DFT results

Formula & Space group & Theory & Result \\
\hline
Fe2Ni5Cu & I4/mmm & r²SCAN & mean interband ε2 from 800 to 2500 nm 29 \\
H2Se & Pbcm & HSE06 & computed band gap 4.69 eV \\